## wurtzite GaN, Sn_Ga-Mn_Ga associate, charge 0, spin 5/2, about C1 symmetry, nucleus: Ga with 4 N at 1.90 to 1.98 Å, 3.23 Å from the atom with the most spin, the higher in isotropic coupling's size of 2 such
PBEsol on HSE06 geometries results
remark: the isotropic part lacks core polarization
isotropic hyperfine parameter a(⁶⁹Ga): 14.1 MHz
axial hyperfine coupling constant b of ⁶⁹Ga (with A∥ = a + 2b): 0.64 MHz